First-principles data

CdMgSe5Zn3 (R3m, No. 160) by DFT (PBEsol) (remark: doubtful) -> static dielectric constant κ 9.9
AsKTe2 (R3m, No. 160) by DFT (PBEsol) (remark: doubtful) -> static dielectric constant κ 42.8